Computed values

Task: estimate the r²SCAN+rVV10 result for MnAs₂O₆ (P3̄1m, No. 162) (remark: with a gain too small to trust).
Answer: turn angle per unit length of the magnetic spiral 521 ° per nm, spin-spiral wavelength λ 7 Å and canting angle from collinear alignment of the spin spiral's closest spins that rotate relative to each other 69 °